| Formula | Space group | Theory | Result |
|---|---|---|---|
| Ba2MnTiO6 | R-3m | r²SCAN+U | root-mean-square displacement of Ba along one axis at 298 K 0.076 Å; root-mean-square displacement of Mn along one axis at 298 K 0.057 Å; root-mean-square displacement of Ti along one axis at 298 K 0.062 Å; root-mean-square displacement of O along one axis at 298 K 0.078 Å |
| MgTiN2 | Pnma | r²SCAN | root-mean-square displacement of Mg along one axis at 298 K 0.068 Å; root-mean-square displacement of Ti along one axis at 298 K 0.061 Å; root-mean-square displacement of N along one axis at 298 K 0.066 Å |
| Er2O2S | P-3m1 | r²SCAN | root-mean-square displacement of Er along one axis at 298 K 0.061 Å; root-mean-square displacement of O along one axis at 298 K 0.071 Å; root-mean-square displacement of S along one axis at 298 K 0.071 Å |
| La4N2Te2S | C2/m | r²SCAN+rVV10 | root-mean-square displacement of La along one axis at 298 K 0.085 Å; root-mean-square displacement of N along one axis at 298 K 0.091 Å; root-mean-square displacement of Te along one axis at 298 K 0.098 Å; root-mean-square displacement of S along one axis at 298 K 0.093 Å |
| Sm2O2(CN2) | P-3m1 | r²SCAN | root-mean-square displacement of Sm along one axis at 298 K 0.071 Å; root-mean-square displacement of C along one axis at 298 K 0.087 Å; root-mean-square displacement of O along one axis at 298 K 0.082 Å; root-mean-square displacement of N along one axis at 298 K 0.103 Å |
| L12 TiIr3 | Pm-3m | r²SCAN | root-mean-square displacement of Ti along one axis at 298 K 0.059 Å; root-mean-square displacement of Ir along one axis at 298 K 0.050 Å |
| C6H8MnO4S2 | P21212 | r²SCAN+rVV10 | root-mean-square displacement of Mn along one axis at 298 K 0.120 Å; root-mean-square displacement of H along one axis at 298 K 0.207 Å; root-mean-square displacement of C along one axis at 298 K 0.136 Å; root-mean-square displacement of O along one axis at 298 K 0.146 Å; root-mean-square displacement of S along one axis at 298 K 0.131 Å |
| BeAs2 | C2/c | r²SCAN | root-mean-square displacement of Be along one axis at 298 K 0.090 Å; root-mean-square displacement of As along one axis at 298 K 0.077 Å |
| Sr2Ga2S5 | Pbca | r²SCAN | root-mean-square displacement of Sr along one axis at 298 K 0.111 Å; root-mean-square displacement of Ga along one axis at 298 K 0.097 Å; root-mean-square displacement of S along one axis at 298 K 0.102 Å |
| HfPdAs | P-62m | r²SCAN | root-mean-square displacement of Hf along one axis at 298 K 0.084 Å; root-mean-square displacement of Pd along one axis at 298 K 0.092 Å; root-mean-square displacement of As along one axis at 298 K 0.079 Å |
| LiAlCl4 | P21/c | r²SCAN | root-mean-square displacement of Li along one axis at 298 K 0.221 Å; root-mean-square displacement of Al along one axis at 298 K 0.160 Å; root-mean-square displacement of Cl along one axis at 298 K 0.188 Å |
| Sc2TeS2 | Immm | r²SCAN+rVV10 | root-mean-square displacement of Sc along one axis at 298 K 0.091 Å; root-mean-square displacement of Te along one axis at 298 K 0.158 Å; root-mean-square displacement of S along one axis at 298 K 0.089 Å |
| CaLaFeTaO6 | Pc | r²SCAN+U | root-mean-square displacement of Ca along one axis at 298 K 0.090 Å; root-mean-square displacement of La along one axis at 298 K 0.078 Å; root-mean-square displacement of Fe along one axis at 298 K 0.072 Å; root-mean-square displacement of Ta along one axis at 298 K 0.061 Å; root-mean-square displacement of O along one axis at 298 K 0.087 Å |
| cubic Zr2C | - | r²SCAN | root-mean-square displacement of Zr along one axis at 298 K 0.060 Å; root-mean-square displacement of C along one axis at 298 K 0.070 Å |
| HgO2 | C2/m | r²SCAN+rVV10 | root-mean-square displacement of Hg along one axis at 298 K 0.135 Å; root-mean-square displacement of O along one axis at 298 K 0.153 Å |
| Ba2CuOsO6 | I4/mmm | r²SCAN | root-mean-square displacement of Ba along one axis at 298 K 0.088 Å; root-mean-square displacement of Cu along one axis at 298 K 0.086 Å; root-mean-square displacement of Os along one axis at 298 K 0.067 Å; root-mean-square displacement of O along one axis at 298 K 0.101 Å |
| CaAgAsO4 | Cmcm | r²SCAN | root-mean-square displacement of Ag along one axis at 298 K 0.140 Å; root-mean-square displacement of Ca along one axis at 298 K 0.090 Å; root-mean-square displacement of As along one axis at 298 K 0.078 Å; root-mean-square displacement of O along one axis at 298 K 0.110 Å |
| Ba2WO3F4 | Cc | r²SCAN | root-mean-square displacement of Ba along one axis at 298 K 0.097 Å; root-mean-square displacement of W along one axis at 298 K 0.077 Å; root-mean-square displacement of O along one axis at 298 K 0.110 Å; root-mean-square displacement of F along one axis at 298 K 0.123 Å |
| SrLaNiRuO6 | Pc | r²SCAN+U | root-mean-square displacement of Sr along one axis at 298 K 0.081 Å; root-mean-square displacement of La along one axis at 298 K 0.077 Å; root-mean-square displacement of Ni along one axis at 298 K 0.064 Å; root-mean-square displacement of Ru along one axis at 298 K 0.056 Å; root-mean-square displacement of O along one axis at 298 K 0.085 Å |
| Li10B14O25Cl2 | F23 | r²SCAN | root-mean-square displacement of Li along one axis at 298 K 0.118 Å; root-mean-square displacement of B along one axis at 298 K 0.068 Å; root-mean-square displacement of O along one axis at 298 K 0.071 Å; root-mean-square displacement of Cl along one axis at 298 K 0.099 Å |
| WSeS | P-6m2 | r²SCAN+rVV10 | root-mean-square displacement of W along one axis at 298 K 0.063 Å; root-mean-square displacement of Se along one axis at 298 K 0.072 Å; root-mean-square displacement of S along one axis at 298 K 0.074 Å |
| In4As3P | P-43m | r²SCAN+rVV10 | root-mean-square displacement of In along one axis at 298 K 0.109 Å; root-mean-square displacement of As along one axis at 298 K 0.101 Å; root-mean-square displacement of P along one axis at 298 K 0.099 Å |
| RuSbAs | Pmn21 | r²SCAN | root-mean-square displacement of Ru along one axis at 298 K 0.055 Å; root-mean-square displacement of Sb along one axis at 298 K 0.062 Å; root-mean-square displacement of As along one axis at 298 K 0.063 Å |
| Ca2AsI | R-3m | r²SCAN+rVV10 | root-mean-square displacement of Ca along one axis at 298 K 0.108 Å; root-mean-square displacement of As along one axis at 298 K 0.100 Å; root-mean-square displacement of I along one axis at 298 K 0.124 Å |